Calculated properties

AgCuF5 (C2/c, No. 15) / hybrid DFT (HSE06) / calculated minimum direct band gap: 2.21 eV
BaPbV2O7 (P21/c, No. 14), gap: G0W0 / the Bethe-Salpeter equation (on r²SCAN's bands) / S1 exciton binding energy (BSE): 1.398 eV / energy separation from S1 to the first bright excitonic state: 380 meV / energy spacing from the lowest singlet exciton (S1) to the first nondark one: 6 meV / total oscillator strength per unit volume of the lowest-energy bright exciton: 0.11 per nm³ / polarization-maximized oscillator strength of the lowest bright excitonic transition: 0.3 per nm³ / singlet–triplet energy gap ΔEST: 273.1 meV
CoSc6AlO12 (R-3, No. 148) / DFT (r2SCAN) / calculated minimum direct band gap: 2.36 eV
NaMoF4 (P21/c) / DFT (r2SCAN) / largest atom-resolved magnetic moment: 1.13 μB / μ_0M_s: 0.00 T / energy of the lowest non-ferromagnetic order relative to the ferromagnetic state: -144 meV per magnetic atom
CaPb4Te5 (I4/m, No. 87) / hybrid DFT (HSE06) / calculated minimum direct band gap: 1.69 eV
AgSi2P3(100) slab (Cmc21, No. 36) / DFT (r2SCAN) / surface formation energy: 0.7 J/m²
Sn(NH3)ICl (P-1) / hybrid DFT (HSE06) / calculated minimum direct band gap: 2.57 eV
RbBiO3 (Pm-3m, No. 221) / r²SCAN+rVV10 / E_form: -1.3 eV atom⁻¹
Rh2Te (Pnma, No. 62) / DFT (PBEsol) / E_form: -0.1 eV atom⁻¹
π-LuBO3 / PBE0 / calculated electronic band gap: 8.1 eV
Be2GeSiN4 (Pmn21) / hybrid DFT (HSE06) / V/N: 9 Å^3/atom
ordered CdSb0.5As1.5 (C2, No. 5) / r²SCAN+rVV10 / V/N: 26 Å^3/atom
K3Pb5ThF17 (P1, No. 1) / hybrid DFT (HSE06) / calculated minimum direct band gap: 5.63 eV
Na8Al4Ta3NbO20 (P21/m, No. 11) / DFT (r2SCAN) / E_form: -2.8 eV atom⁻¹
CuHgTeI (Pmma, No. 51), gap: HSE06, wavelength: 589, thickness: 30 / r²SCAN with spin-orbit coupling, by independent particles and with the shift to HSE06's gap, where absorption reaches 1 per μm / photon energy at which the absorption coefficient reaches 1 μm⁻¹ with spin-orbit coupling: 1.92 eV
NbSI2 (P1, No. 1) / hybrid DFT (HSE06) / calculated electronic band gap: 1.4 eV